Relaxed structures from a DFT study of S substituting for Ir at the coincidence interface of IrAl(110) with O-terminated α-quartz SiO2(0001)

They can include metastable forms and reference structures, such as a clean host or a free molecule. Learned potentials proposed many of the starting structures, and made any amorphous part.

A slab (Al63Ir63O72Si30), relaxed in r2SCAN with the first 38 atoms held:
228
Lattice="0 8.4671 0 -14.9678 0 0 0 0 37.18" pbc="T T F"
Si -12.215 1.579 15.008
Si -9.733 5.807 15.061
Si -14.733 5.739 15.227
Si -7.29 1.727 15.259
Si -2.18 1.705 15.303
Si -4.706 5.992 15.285
O -13.592 0.952 15.493
O -0.994 4.904 15.822
O -10.976 5.304 15.922
O -5.91 1.82 16.134
O -8.476 5.984 16.102
O -3.346 6.146 16.165
O -8.473 1.477 16.342
O -11.264 1.665 16.34
O -3.3 1.253 16.43
O -0.937 1.65 16.403
O -5.817 5.534 16.43
O -13.713 5.913 16.502
Al -14.182 0.908 17.114
Al -2.096 5.154 17.146
Al -4.886 0.878 17.309
Al -7.585 5.045 17.321
Al -10.785 0.637 17.728
Al -10.874 5.057 17.655
Al -1.925 0.715 17.847
Al -7.863 0.76 17.882
Al -13.788 4.834 17.921
Ir -12.205 2.905 18.034
Al -4.857 4.988 17.969
Ir -9.213 7.127 18.039
Ir -6.293 2.949 18.109
Ir -0.476 2.998 18.096
Ir -9.199 3.079 18.081
Ir -3.297 3.081 18.127
Ir -3.395 7.19 18.108
Ir -12.468 7.272 18.088
Ir -6.241 7.305 18.103
Ir -0.278 7.27 18.103
O -8.784 2.973 6.515
O -11.352 7.252 6.542
O -6.069 7.251 6.511
O -13.94 2.917 6.646
O -3.563 3.073 6.63
O -1.344 7.323 6.622
O -7.075 6.503 7.53
O -4.603 2.25 7.551
O -12.174 6.412 7.65
O -2.259 6.453 7.627
O -9.66 2.238 7.655
O -14.81 2.134 7.756
Si -8.688 3.485 8.046
Si -11.264 7.684 8.098
Si -6.129 7.717 8.057
Si -13.861 3.382 8.193
Si -3.713 3.449 8.195
Si -1.347 7.671 8.201
O -6.768 0.637 8.505
O -9.308 4.869 8.52
O -11.972 0.529 8.655
O -14.52 4.741 8.699
O -4.417 4.79 8.689
O -2.05 0.508 8.786
O -7.416 3.151 8.982
O -9.954 7.38 8.993
O -12.584 3.053 9.121
O -4.962 7.348 9.109
O -0.11 7.289 9.161
O -2.581 3.052 9.276
Si -6.922 1.76 9.645
Si -9.427 6.001 9.659
Si -12.031 1.68 9.78
Si -14.523 5.913 9.806
Si -4.469 5.965 9.786
Si -2.072 1.653 9.915
O -10.563 1.953 10.395
O -5.516 2.027 10.407
O -13.038 6.185 10.371
O -3.012 6.207 10.445
O -7.993 6.26 10.37
O -0.609 1.885 10.552
O -8.013 1.249 10.719
O -10.498 5.495 10.759
O -13.053 1.203 10.947
O -0.546 5.467 11.017
O -5.508 5.552 10.958
O -3.105 1.203 11.086
Si -9.445 1.413 11.434
Si -11.937 5.698 11.456
Si -7.003 5.726 11.536
Si -4.59 1.519 11.635
Si -2.015 5.738 11.631
Si -14.476 1.465 11.663
O -9.864 8.437 12.017
O -12.395 4.291 12.09
O -7.5 4.295 12.091
O -5.234 0.203 12.309
O -2.582 4.401 12.341
O -14.946 0.127 12.434
O -9.312 2.474 12.643
O -11.839 6.82 12.611
O -14.356 2.67 12.731
O -1.959 6.9 12.748
O -4.508 2.662 12.777
O -6.985 6.78 12.768
Si -10.817 7.913 13.218
Si -8.435 3.672 13.256
Si -13.3 3.752 13.313
Si -6.14 7.971 13.447
Si -3.547 3.758 13.46
Si -0.988 7.941 13.508
O -11.605 0.706 13.804
O -9.402 4.805 13.838
O -14.096 4.983 13.962
O -7.146 0.541 14.16
O -1.944 0.605 14.17
O -4.498 4.861 14.161
O -12.371 3.078 14.432
O -9.95 7.267 14.401
O -7.51 3.118 14.466
O -2.626 3.065 14.603
O -5.148 7.373 14.592
O -0.202 7.2 14.695
Ir -9.325 0.694 20.048
Al -13.791 2.796 19.978
Al -10.789 2.821 20.023
Al -10.816 7.043 19.96
Al -1.823 7.048 20.029
Ir -12.291 0.702 20.073
Ir -6.332 0.719 20.108
Ir -3.339 0.711 20.081
Ir -0.353 0.745 20.085
Al -7.81 2.834 20.066
Al -4.822 2.812 20.086
Al -1.851 2.846 20.116
Ir -12.313 4.931 20.054
Ir -9.332 4.946 20.082
Ir -6.332 4.946 20.096
Ir -0.329 4.939 20.076
Ir -3.323 4.966 20.137
Al -7.813 7.037 20.057
Al -13.824 7.069 20.098
Al -4.83 7.071 20.111
Al -13.799 0.721 22.123
Al -10.828 0.705 22.12
Al -7.825 0.706 22.142
Al -1.844 0.719 22.128
Al -13.824 4.937 22.135
Al -10.813 4.94 22.138
Al -7.841 4.945 22.146
Al -4.83 0.716 22.16
Ir -12.314 2.829 22.166
Ir -9.319 2.805 22.181
Ir -6.327 2.827 22.211
Ir -3.337 2.832 22.214
Ir -0.334 2.827 22.195
Al -4.827 4.947 22.167
Al -1.814 4.95 22.175
Ir -12.307 7.038 22.171
Ir -9.333 7.06 22.18
Ir -6.332 7.052 22.2
Ir -3.325 7.06 22.21
Ir -0.344 7.067 22.178
Ir -12.304 0.701 24.247
Ir -0.34 0.705 24.235
Ir -9.328 0.695 24.277
Ir -6.327 0.697 24.274
Ir -3.333 0.707 24.27
Al -13.822 2.829 24.291
Al -10.82 2.817 24.274
Al -7.816 2.816 24.301
Al -4.805 2.828 24.339
Al -1.843 2.832 24.332
Ir -12.324 4.92 24.279
Ir -9.321 4.926 24.277
Ir -6.334 4.939 24.281
Ir -3.312 4.939 24.3
Ir -0.337 4.943 24.295
Al -13.811 7.046 24.266
Al -10.83 7.045 24.286
Al -7.832 7.054 24.283
Al -4.818 7.054 24.308
Al -1.827 7.057 24.303
Al -13.798 0.715 26.326
Al -10.825 0.689 26.425
Al -7.825 0.704 26.386
Al -4.848 0.71 26.392
Al -1.845 0.732 26.372
Ir -12.3 2.792 26.362
Ir -9.322 2.806 26.376
Ir -6.334 2.824 26.382
Ir -3.365 2.816 26.446
Ir -0.352 2.83 26.374
Al -10.834 4.928 26.379
Al -7.83 4.93 26.424
Al -4.831 4.943 26.363
Ir -9.329 7.045 26.372
Ir -12.327 7.054 26.356
Ir -6.348 7.051 26.369
Ir -3.298 7.07 26.366
Ir -0.31 7.079 26.36
Al -13.87 4.949 26.53
Al -1.788 4.914 26.565
Ir -0.335 0.765 28.342
Ir -6.322 0.644 28.443
Ir -3.352 0.647 28.424
Ir -12.297 4.884 28.441
Ir -3.45 5.046 28.424
Ir -12.35 0.65 28.464
Ir -9.33 0.709 28.491
Ir -9.312 4.914 28.477
Ir -6.34 5.032 28.455
Al -10.87 6.97 28.542
Al -13.709 2.745 28.56
Al -10.827 2.843 28.556
Al -7.731 2.762 28.564
Al -7.854 7.113 28.564
Al -4.825 7.08 28.581
Al -1.697 7.075 28.596
Ir -13.971 6.937 28.67
Ir -4.899 2.896 28.931
Ir -1.141 3.389 28.972
Al -14.349 4.911 29.914
Al -1.772 1.388 30.195
Al -10.852 0.67 30.339
Al -4.806 1.053 30.394
Al -7.822 4.944 30.357
Al -3.186 3.714 30.483
Ir -1.588 5.577 30.462

A slab (Al63Ir62O72SSi30), relaxed in r2SCAN with the first 38 atoms held:
228
Lattice="0 8.4671 0 -14.9678 0 0 0 0 37.18" pbc="T T F"
Si -12.215 1.579 15.008
Si -9.733 5.807 15.061
Si -14.733 5.739 15.227
Si -7.29 1.727 15.259
Si -2.18 1.705 15.303
Si -4.706 5.992 15.285
O -13.592 0.952 15.493
O -0.994 4.904 15.822
O -10.976 5.304 15.922
O -5.91 1.82 16.134
O -8.476 5.984 16.102
O -3.346 6.146 16.165
O -8.473 1.477 16.342
O -11.264 1.665 16.34
O -3.3 1.253 16.43
O -0.937 1.65 16.403
O -5.817 5.534 16.43
O -13.713 5.913 16.502
Al -14.182 0.908 17.114
Al -2.096 5.154 17.146
Al -4.886 0.878 17.309
Al -7.585 5.045 17.321
Al -10.785 0.637 17.728
Al -10.874 5.057 17.655
Al -1.925 0.715 17.847
Al -7.863 0.76 17.882
Al -13.788 4.834 17.921
Ir -12.205 2.905 18.034
Al -4.857 4.988 17.969
Ir -9.213 7.127 18.039
Ir -6.293 2.949 18.109
Ir -0.476 2.998 18.096
Ir -9.199 3.079 18.081
Ir -3.297 3.081 18.127
Ir -3.395 7.19 18.108
Ir -12.468 7.272 18.088
Ir -6.241 7.305 18.103
Ir -0.278 7.27 18.103
O -8.784 2.973 6.513
O -11.347 7.256 6.539
O -6.068 7.251 6.508
O -13.935 2.914 6.643
O -3.561 3.066 6.631
O -1.342 7.317 6.62
O -7.073 6.499 7.526
O -4.601 2.243 7.553
O -12.168 6.412 7.644
O -2.256 6.447 7.626
O -9.66 2.236 7.652
O -14.805 2.132 7.755
Si -8.688 3.481 8.045
Si -11.26 7.684 8.097
Si -6.128 7.712 8.056
Si -13.855 3.381 8.189
Si -3.712 3.442 8.196
Si -1.345 7.667 8.198
O -6.771 0.629 8.508
O -9.306 4.866 8.521
O -11.971 0.525 8.659
O -14.514 4.74 8.694
O -4.418 4.783 8.69
O -2.048 0.505 8.781
O -7.415 3.145 8.98
O -9.949 7.379 8.991
O -12.578 3.053 9.116
O -4.961 7.342 9.106
O -0.107 7.288 9.159
O -2.58 3.048 9.277
Si -6.92 1.756 9.645
Si -9.423 6 9.658
Si -12.026 1.68 9.778
Si -14.518 5.911 9.802
Si -4.467 5.96 9.785
Si -2.07 1.647 9.913
O -10.557 1.952 10.391
O -5.511 2.024 10.402
O -13.033 6.184 10.367
O -3.009 6.2 10.441
O -7.989 6.259 10.367
O -0.607 1.875 10.55
O -8.007 1.25 10.724
O -10.493 5.498 10.761
O -13.047 1.211 10.949
O -0.542 5.465 11.013
O -5.504 5.551 10.959
O -3.103 1.195 11.083
Si -9.442 1.413 11.434
Si -11.934 5.7 11.455
Si -7.001 5.725 11.535
Si -4.587 1.519 11.632
Si -2.009 5.74 11.628
Si -14.471 1.468 11.664
O -9.862 8.438 12.017
O -12.389 4.293 12.091
O -7.5 4.296 12.091
O -5.233 0.208 12.313
O -14.931 0.133 12.445
O -2.571 4.408 12.351
O -9.314 2.475 12.643
O -11.839 6.823 12.609
O -14.358 2.68 12.725
O -1.952 6.912 12.734
O -4.501 2.669 12.767
O -6.983 6.781 12.766
Si -10.817 7.914 13.217
Si -8.435 3.672 13.256
Si -13.298 3.755 13.312
Si -6.14 7.972 13.448
Si -3.544 3.761 13.459
Si -0.983 7.945 13.508
O -11.603 0.707 13.804
O -9.402 4.804 13.839
O -14.092 4.987 13.961
O -7.148 0.54 14.162
O -1.943 0.606 14.169
O -4.499 4.86 14.16
O -12.373 3.077 14.431
O -9.95 7.267 14.401
O -7.509 3.117 14.465
O -2.628 3.065 14.604
O -5.147 7.373 14.592
O -0.207 7.199 14.697
Ir -9.322 0.696 20.044
Al -13.793 2.794 19.977
Al -10.784 2.822 20.021
Ir -12.308 4.931 20.046
Al -10.812 7.044 19.96
Al -1.827 7.047 20.032
Ir -12.29 0.703 20.07
Ir -6.329 0.72 20.11
Ir -3.34 0.709 20.085
Ir -0.356 0.742 20.088
Al -7.806 2.835 20.066
Al -4.823 2.812 20.087
Al -1.854 2.844 20.117
Ir -9.322 4.947 20.079
Ir -6.332 4.95 20.094
Ir -0.334 4.938 20.076
Ir -3.327 4.964 20.14
Al -7.809 7.039 20.059
Al -13.826 7.069 20.098
Al -4.831 7.071 20.115
Al -13.803 0.718 22.122
Al -10.824 0.706 22.116
Al -7.821 0.708 22.141
Al -1.846 0.716 22.139
Al -13.818 4.939 22.114
Al -10.793 4.944 22.127
Al -4.829 0.713 22.167
Ir -12.309 2.829 22.156
Ir -9.313 2.808 22.177
Ir -6.324 2.835 22.209
Ir -3.342 2.826 22.219
Ir -0.337 2.822 22.194
Al -7.828 4.946 22.164
Al -4.839 4.947 22.173
Al -1.834 4.947 22.177
Ir -12.302 7.041 22.161
Ir -6.331 7.048 22.209
Ir -9.323 7.063 22.178
Ir -3.33 7.056 22.22
Ir -0.35 7.067 22.181
Ir -12.306 0.697 24.239
Ir -12.305 4.933 24.241
Ir -9.327 0.702 24.265
Ir -6.332 0.702 24.264
Ir -3.336 0.695 24.284
Ir -0.34 0.702 24.257
Al -13.806 2.82 24.273
Al -10.818 2.822 24.262
Al -7.803 2.826 24.304
Al -4.815 2.825 24.348
Al -1.859 2.818 24.334
Ir -9.311 4.929 24.278
Ir -6.323 4.935 24.322
Ir -3.348 4.931 24.311
Ir -0.332 4.936 24.258
Al -10.819 7.05 24.278
Al -7.821 7.047 24.306
Al -4.837 7.049 24.321
Al -13.814 7.055 24.258
Al -1.831 7.054 24.326
Al -13.806 0.716 26.348
Ir -12.29 2.81 26.332
Ir -12.333 7.066 26.346
Al -10.831 0.702 26.398
Al -7.832 0.691 26.373
Al -4.828 0.703 26.408
Al -1.812 0.699 26.406
Ir -9.318 2.821 26.355
Ir -6.31 2.793 26.39
Ir -0.32 2.822 26.352
Al -13.787 4.93 26.355
Al -10.805 4.941 26.382
Al -1.83 4.929 26.368
Ir -6.321 7.024 26.415
Ir -9.337 7.051 26.362
Ir -3.353 7.06 26.377
Ir -0.297 7.056 26.372
Ir -3.313 2.783 26.458
Al -7.756 4.933 26.532
Al -4.879 4.889 26.6
Ir -6.318 0.679 28.431
Ir -0.294 0.69 28.418
Ir -12.325 4.839 28.392
Ir -3.171 5.048 28.413
Ir -0.266 4.989 28.371
Ir -9.398 0.699 28.463
Ir -3.325 0.65 28.467
Ir -12.333 0.834 28.458
Al -7.91 2.695 28.513
Ir -9.273 4.986 28.483
Al -7.91 7.161 28.525
Al -13.875 2.827 28.607
Al -10.788 2.908 28.565
Al -10.968 6.982 28.557
Al -4.84 7.045 28.613
Al -1.752 7.086 28.596
Ir -1.661 2.889 28.825
Ir -13.737 7.107 28.817
Ir -5.491 3.41 29.006
Al -7.37 4.808 29.885
Al -10.874 0.705 30.349
Al -4.935 1.328 30.281
Al -1.815 1.083 30.378
Al -3.383 3.448 30.352
Al -13.743 5.315 30.358
S -5.286 5.469 30.42

A slab (Al63Ir63O72Si30), relaxed in r2SCAN with the first 38 atoms held:
228
Lattice="0 8.4671 0 -14.9678 0 0 0 0 37.18" pbc="T T F"
Si -12.215 1.579 15.008
Si -9.733 5.807 15.061
Si -14.733 5.739 15.227
Si -7.29 1.727 15.259
Si -2.18 1.705 15.303
Si -4.706 5.992 15.285
O -13.592 0.952 15.493
O -0.994 4.904 15.822
O -10.976 5.304 15.922
O -5.91 1.82 16.134
O -8.476 5.984 16.102
O -3.346 6.146 16.165
O -8.473 1.477 16.342
O -11.264 1.665 16.34
O -3.3 1.253 16.43
O -0.937 1.65 16.403
O -5.817 5.534 16.43
O -13.713 5.913 16.502
Al -14.182 0.908 17.114
Al -2.096 5.154 17.146
Al -4.886 0.878 17.309
Al -7.585 5.045 17.321
Al -10.785 0.637 17.728
Al -10.874 5.057 17.655
Al -1.925 0.715 17.847
Al -7.863 0.76 17.882
Al -13.788 4.834 17.921
Ir -12.205 2.905 18.034
Al -4.857 4.988 17.969
Ir -9.213 7.127 18.039
Ir -6.293 2.949 18.109
Ir -0.476 2.998 18.096
Ir -9.199 3.079 18.081
Ir -3.297 3.081 18.127
Ir -3.395 7.19 18.108
Ir -12.468 7.272 18.088
Ir -6.241 7.305 18.103
Ir -0.278 7.27 18.103
O -8.785 2.973 6.514
O -11.356 7.246 6.543
O -6.071 7.25 6.509
O -13.942 2.918 6.644
O -3.56 3.078 6.627
O -1.344 7.327 6.62
O -4.603 2.254 7.545
O -7.076 6.505 7.531
O -2.261 6.456 7.623
O -9.66 2.238 7.655
O -12.178 6.408 7.653
O -14.813 2.135 7.753
Si -8.689 3.486 8.044
Si -11.268 7.682 8.097
Si -6.129 7.719 8.055
Si -13.863 3.383 8.192
Si -3.713 3.451 8.192
Si -1.348 7.673 8.2
O -6.765 0.641 8.5
O -9.309 4.871 8.517
O -11.975 0.529 8.65
O -14.524 4.741 8.699
O -4.417 4.793 8.687
O -2.051 0.509 8.786
O -7.417 3.153 8.98
O -9.957 7.381 8.993
O -12.588 3.052 9.12
O -4.962 7.35 9.107
O -0.112 7.289 9.16
O -2.583 3.053 9.274
Si -6.923 1.761 9.642
Si -9.429 6.001 9.658
Si -12.035 1.678 9.777
Si -14.525 5.913 9.805
Si -4.47 5.967 9.784
Si -2.074 1.655 9.914
O -10.568 1.95 10.395
O -5.519 2.029 10.407
O -13.04 6.185 10.37
O -3.013 6.209 10.444
O -7.996 6.26 10.369
O -0.612 1.888 10.552
O -8.017 1.248 10.711
O -10.5 5.493 10.757
O -13.057 1.2 10.943
O -0.548 5.469 11.017
O -5.51 5.554 10.954
O -3.108 1.205 11.084
Si -9.447 1.412 11.431
Si -11.939 5.698 11.455
Si -7.005 5.727 11.534
Si -4.593 1.52 11.634
Si -2.017 5.737 11.63
Si -14.478 1.465 11.662
O -9.863 8.437 12.018
O -12.396 4.291 12.089
O -7.5 4.296 12.091
O -5.235 0.203 12.307
O -2.586 4.399 12.337
O -14.952 0.126 12.43
O -9.312 2.475 12.639
O -11.839 6.82 12.609
O -14.355 2.667 12.732
O -4.51 2.661 12.778
O -6.986 6.78 12.767
O -1.962 6.897 12.751
Si -10.818 7.913 13.217
Si -8.435 3.672 13.255
Si -13.3 3.75 13.313
Si -6.141 7.97 13.447
Si -3.548 3.757 13.459
Si -0.99 7.939 13.508
O -11.606 0.706 13.804
O -9.403 4.804 13.838
O -14.097 4.981 13.963
O -7.146 0.541 14.16
O -1.945 0.603 14.171
O -4.497 4.861 14.161
O -12.37 3.078 14.432
O -9.951 7.267 14.401
O -7.511 3.117 14.465
O -2.625 3.065 14.6
O -5.148 7.372 14.591
O -0.201 7.2 14.693
Ir -9.324 0.696 20.044
Al -13.792 2.796 19.978
Al -10.785 2.822 20.022
Ir -12.308 4.931 20.048
Al -10.812 7.044 19.96
Al -1.826 7.048 20.032
Ir -12.291 0.703 20.071
Ir -6.329 0.72 20.106
Ir -3.339 0.711 20.084
Ir -0.354 0.744 20.088
Al -7.807 2.836 20.066
Al -4.823 2.814 20.086
Al -1.853 2.845 20.118
Ir -9.324 4.947 20.08
Ir -0.333 4.938 20.077
Ir -6.334 4.951 20.09
Ir -3.326 4.966 20.138
Al -7.81 7.04 20.059
Al -13.825 7.07 20.099
Al -4.831 7.072 20.113
Al -13.802 0.719 22.125
Al -10.826 0.706 22.118
Al -7.823 0.709 22.137
Al -1.843 0.719 22.137
Al -13.815 4.939 22.116
Al -10.793 4.942 22.131
Al -4.831 0.716 22.162
Ir -12.31 2.829 22.161
Ir -9.315 2.807 22.177
Ir -6.325 2.837 22.202
Ir -3.342 2.829 22.217
Ir -0.336 2.824 22.197
Al -7.829 4.945 22.164
Al -4.842 4.947 22.169
Al -1.834 4.949 22.177
Ir -12.302 7.041 22.165
Ir -6.332 7.048 22.204
Ir -9.326 7.062 22.177
Ir -3.329 7.059 22.216
Ir -0.348 7.069 22.181
Ir -12.307 0.697 24.247
Ir -12.305 4.932 24.25
Ir -9.331 0.699 24.262
Ir -6.333 0.708 24.25
Ir -3.334 0.702 24.277
Ir -0.338 0.704 24.258
Al -13.809 2.821 24.284
Al -10.819 2.821 24.269
Al -7.804 2.825 24.3
Al -1.858 2.823 24.333
Ir -9.311 4.926 24.283
Ir -6.324 4.931 24.317
Ir -3.351 4.936 24.306
Ir -0.331 4.94 24.26
Al -10.818 7.047 24.286
Al -7.825 7.047 24.296
Al -13.809 7.056 24.261
Al -4.839 7.053 24.312
Al -1.832 7.058 24.32
Al -4.818 2.828 24.351
Ir -12.291 2.808 26.344
Al -13.808 0.719 26.358
Al -10.828 0.697 26.406
Al -7.834 0.682 26.359
Al -4.829 0.703 26.392
Al -1.807 0.704 26.388
Ir -9.312 2.811 26.356
Ir -6.315 2.783 26.392
Ir -0.333 2.825 26.367
Al -13.789 4.928 26.364
Al -10.798 4.935 26.395
Al -1.832 4.943 26.353
Ir -9.333 7.046 26.367
Ir -6.331 7.02 26.379
Ir -12.331 7.064 26.356
Ir -3.356 7.063 26.37
Ir -0.296 7.059 26.369
Ir -3.307 2.803 26.454
Al -7.753 4.928 26.542
Al -4.886 4.89 26.621
Ir -3.301 0.642 28.434
Ir -6.333 0.67 28.398
Ir -0.311 0.706 28.421
Ir -12.329 4.839 28.401
Ir -0.295 4.977 28.364
Ir -3.177 5.064 28.45
Ir -9.378 0.686 28.462
Ir -12.332 0.817 28.465
Ir -9.262 4.975 28.492
Al -7.919 2.712 28.552
Al -13.887 2.823 28.613
Al -10.788 2.901 28.569
Al -10.952 6.972 28.56
Al -7.875 7.13 28.552
Al -4.857 7.068 28.576
Al -1.738 7.087 28.586
Ir -13.763 7.097 28.806
Ir -1.734 2.901 28.885
Ir -5.524 3.345 28.981
Al -7.257 4.852 29.904
Al -4.899 1.333 30.224
Al -10.856 0.697 30.343
Al -1.825 1.076 30.384
Al -3.474 3.639 30.435
Al -13.774 5.303 30.35
Ir -5.064 5.565 30.433

A slab (Al63Ir62O72SSi30), relaxed in r2SCAN with the first 38 atoms held:
228
Lattice="0 8.4671 0 -14.9678 0 0 0 0 37.18" pbc="T T F"
Si -12.215 1.579 15.008
Si -9.733 5.807 15.061
Si -14.733 5.739 15.227
Si -7.29 1.727 15.259
Si -2.18 1.705 15.303
Si -4.706 5.992 15.285
O -13.592 0.952 15.493
O -0.994 4.904 15.822
O -10.976 5.304 15.922
O -5.91 1.82 16.134
O -8.476 5.984 16.102
O -3.346 6.146 16.165
O -8.473 1.477 16.342
O -11.264 1.665 16.34
O -3.3 1.253 16.43
O -0.937 1.65 16.403
O -5.817 5.534 16.43
O -13.713 5.913 16.502
Al -14.182 0.908 17.114
Al -2.096 5.154 17.146
Al -4.886 0.878 17.309
Al -7.585 5.045 17.321
Al -10.785 0.637 17.728
Al -10.874 5.057 17.655
Al -1.925 0.715 17.847
Al -7.863 0.76 17.882
Al -13.788 4.834 17.921
Ir -12.205 2.905 18.034
Al -4.857 4.988 17.969
Ir -9.213 7.127 18.039
Ir -6.293 2.949 18.109
Ir -0.476 2.998 18.096
Ir -9.199 3.079 18.081
Ir -3.297 3.081 18.127
Ir -3.395 7.19 18.108
Ir -12.468 7.272 18.088
Ir -6.241 7.305 18.103
Ir -0.278 7.27 18.103
O -8.784 2.972 6.512
O -11.351 7.251 6.539
O -6.068 7.252 6.506
O -13.94 2.916 6.643
O -3.562 3.073 6.627
O -1.344 7.323 6.619
O -4.602 2.25 7.548
O -7.073 6.504 7.526
O -12.173 6.41 7.646
O -2.258 6.452 7.623
O -9.659 2.238 7.653
O -14.81 2.133 7.753
Si -8.687 3.485 8.043
Si -11.264 7.683 8.095
Si -6.127 7.718 8.053
Si -13.86 3.382 8.19
Si -3.712 3.448 8.192
Si -1.346 7.67 8.198
O -6.766 0.637 8.502
O -9.306 4.87 8.516
O -11.973 0.528 8.652
O -14.52 4.74 8.697
O -4.416 4.789 8.686
O -2.049 0.507 8.783
O -7.415 3.151 8.979
O -9.954 7.38 8.991
O -12.584 3.053 9.118
O -4.961 7.347 9.104
O -0.108 7.289 9.157
O -2.58 3.051 9.273
Si -6.921 1.76 9.642
Si -9.426 6.001 9.656
Si -12.031 1.679 9.776
Si -14.523 5.912 9.802
Si -4.468 5.965 9.783
Si -2.072 1.652 9.912
O -10.563 1.951 10.392
O -5.516 2.027 10.405
O -13.037 6.184 10.368
O -3.012 6.207 10.443
O -7.994 6.26 10.368
O -0.61 1.883 10.55
O -8.013 1.249 10.714
O -10.498 5.494 10.755
O -13.053 1.203 10.944
O -0.546 5.468 11.014
O -5.508 5.553 10.953
O -3.106 1.203 11.082
Si -9.444 1.414 11.431
Si -11.936 5.699 11.453
Si -7.003 5.727 11.533
Si -4.59 1.52 11.633
Si -2.014 5.74 11.629
Si -14.475 1.466 11.661
O -9.861 8.439 12.018
O -12.392 4.293 12.091
O -7.499 4.297 12.092
O -5.232 0.207 12.31
O -2.579 4.405 12.343
O -14.943 0.13 12.436
O -9.312 2.477 12.638
O -11.837 6.823 12.606
O -14.355 2.673 12.727
O -1.957 6.905 12.743
O -4.506 2.666 12.772
O -6.984 6.782 12.764
Si -10.816 7.914 13.216
Si -8.434 3.673 13.255
Si -13.298 3.752 13.312
Si -6.139 7.972 13.447
Si -3.546 3.759 13.459
Si -0.986 7.942 13.507
O -11.605 0.706 13.805
O -9.402 4.803 13.839
O -14.095 4.983 13.963
O -7.146 0.54 14.161
O -1.943 0.604 14.171
O -4.498 4.86 14.161
O -12.371 3.077 14.431
O -9.95 7.266 14.4
O -7.51 3.116 14.464
O -2.626 3.065 14.601
O -5.147 7.372 14.591
O -0.203 7.199 14.694
Al -13.787 2.792 19.976
Al -10.786 2.821 20.024
Al -10.814 7.041 19.962
Al -1.822 7.046 20.029
Ir -12.286 0.699 20.077
Ir -9.326 0.693 20.051
Ir -6.336 0.718 20.11
Ir -3.339 0.71 20.078
Ir -0.348 0.742 20.085
Al -7.814 2.833 20.065
Al -4.824 2.81 20.082
Al -1.85 2.843 20.112
Ir -12.309 4.928 20.054
Ir -9.328 4.947 20.084
Ir -6.336 4.945 20.098
Ir -0.324 4.936 20.076
Ir -3.324 4.966 20.132
Al -7.814 7.037 20.058
Al -13.82 7.068 20.099
Al -4.832 7.071 20.11
Al -13.791 0.716 22.125
Al -10.827 0.704 22.132
Al -7.833 0.707 22.143
Al -1.837 0.713 22.126
Al -13.816 4.936 22.128
Al -10.802 4.941 22.135
Al -4.831 0.712 22.155
Ir -12.307 2.827 22.171
Ir -9.321 2.808 22.188
Ir -6.334 2.826 22.21
Ir -3.338 2.829 22.2
Ir -0.326 2.82 22.191
Al -7.841 4.946 22.161
Al -4.835 4.947 22.159
Al -1.82 4.949 22.162
Ir -12.303 7.034 22.178
Ir -9.331 7.062 22.186
Ir -6.337 7.052 22.206
Ir -3.327 7.056 22.205
Ir -0.338 7.066 22.18
Ir -0.319 0.693 24.247
Ir -12.306 0.694 24.264
Ir -9.329 0.703 24.286
Ir -6.339 0.695 24.272
Ir -3.331 0.692 24.25
Al -13.807 2.824 24.288
Al -10.823 2.817 24.293
Al -7.822 2.828 24.31
Al -4.821 2.825 24.3
Al -1.83 2.82 24.284
Ir -12.311 4.927 24.28
Ir -9.328 4.932 24.292
Ir -6.326 4.945 24.299
Ir -3.326 4.931 24.288
Ir -0.335 4.95 24.276
Al -4.823 7.047 24.303
Al -13.794 7.052 24.285
Al -10.819 7.055 24.299
Al -7.841 7.052 24.302
Al -1.834 7.054 24.3
Al -1.793 0.69 26.347
Ir -0.332 2.799 26.335
Al -13.805 0.707 26.411
Al -10.825 0.703 26.449
Al -7.817 0.712 26.404
Al -4.855 0.694 26.358
Ir -12.317 2.783 26.375
Ir -9.327 2.829 26.387
Ir -6.319 2.828 26.364
Ir -3.319 2.752 26.364
Al -13.819 4.931 26.405
Al -10.856 4.94 26.418
Al -7.821 4.941 26.443
Al -4.78 4.923 26.44
Al -1.85 4.926 26.43
Ir -12.308 7.08 26.396
Ir -9.334 7.057 26.39
Ir -6.341 7.051 26.386
Ir -3.329 7.067 26.365
Ir -0.313 7.071 26.355
Ir -3.317 0.656 28.358
Ir -0.384 0.736 28.436
Ir -12.367 4.95 28.41
Ir -0.35 4.994 28.403
Ir -9.321 0.742 28.477
Ir -6.246 0.741 28.453
Ir -12.335 0.807 28.509
Al -7.758 2.795 28.53
Ir -9.33 4.964 28.484
Ir -6.318 4.992 28.504
Ir -3.323 5.183 28.521
Al -13.907 2.861 28.631
Al -10.841 2.922 28.598
Al -13.859 7.088 28.636
Al -4.888 7.105 28.631
Al -1.74 7.099 28.62
Al -7.817 7.169 28.569
Al -10.833 7.01 28.694
Ir -4.661 2.937 28.778
Ir -1.944 2.945 28.769
Al -1.873 1.149 30.414
Al -4.729 1.152 30.421
Al -7.859 4.977 30.366
Al -10.555 0.785 30.483
S -12.218 7.783 30.601
Al -3.29 3.61 30.67
